DFT results

formula, case, method, remark, log10 of the zero-point-corrected forward rate per second (at 125 °C), log10 of the zero-point-corrected forward rate per second (at 400 °C), log10 of the zero-point-corrected reverse rate per second (at 125 °C), log10 of the zero-point-corrected reverse rate per second (at 400 °C)
Si3≡Si• dangling bond near the SiO2/Si(001) interface, "0.7 Å into the Si from interface 2, total charge 0, reaction: Si-F + H2O → Si-OH + HF", r2SCAN+rVV10 + transition-state theory with a kT/h prefactor, one path at one site in one model; not checked against measurements, -0.1, 5.4, 2.8, 7.1